At the RPBE on r²SCAN+rVV10 geometries level, a shorted capacitor of polar (Pca21) Hf0.5Zr0.5O2 (001) between RuAl(110) electrodes (8 cation planes thick, ordered alloy, CsCl-type RuAl strained to fit the film, abrupt single-domain model, polarization counted from cubic fluorite, with 1/2 F added for each outermost cation at its top interface, polarized away from the top interface) (remark: not checked against measurements) shows an internal electric field along the film normal (positive along the polarization) of 1.1 MV/cm.